First-principles data

HfTaC2 (110) surface (P4/mmm, no. 123), thickness t = 4.5 Å; PBE; density of states within about 0.2 eV of the Fermi energy: 0.287 states/eV per atom